DFT results

- TlAcTe$_2$ (space group R$\bar{3}$m), Zr atom occupying an Ac lattice site: the study of a defect in HSE06 (with r2SCAN+rVV10's lattice and size correction) Zr's donor level below the conduction-band bottom, by HSE06 0.57 eV, defect's acceptor level by HSE06, above the valence-band top 1.70 eV, defect's deepest level by HSE06, from the nearer band edge 0.57 eV
- AsSeCl (space group P2$_1$/c), Zr atom occupying an As lattice site: the study of a defect in HSE06 (in r2SCAN+rVV10's lattice) Zr's donor level below the conduction-band bottom, by HSE06 0.41 eV, defect's acceptor level by HSE06, above the valence-band top 1.80 eV, defect's deepest level by HSE06, from the nearer band edge 0.41 eV